Simulation summary

PET-MAD-S 1.6+D3(BJ) (machine-learned potential) gives β-cristobalite-type GeO2 in I-42d (+2.4% uniaxial strain along [001]) a ΔE vs. the undeformed cell of 0.950 meV per atom and a uniaxial stress (tension positive) of 0.843 GPa.
BEEF-vdW predicts that tetragonal PbCs₂Cl₂At₂ in #139 (-1% uniaxial strain along [110]) has a ΔE vs. the undeformed cell of 0.379 meV per atom and a uniaxial stress (tension positive) of -0.220 GPa.
GGA-PBEsol predicts that cubic AlIn₃N₄ in #215 (+2% biaxial strain in the (001) plane, other dimensions held) has a ΔE vs. the undeformed cell of 10.23 meV per atom and an average in-plane stress (tensile positive) of 5.989 GPa.
r2SCAN+D3(BJ)+SOC gives In2Ga2As3Sb in P3m1 (-0.8% uniaxial strain along [1-100]) a ΔE vs. the undeformed cell of 0.432 meV per atom and a uniaxial stress (tension positive) of -0.653 GPa.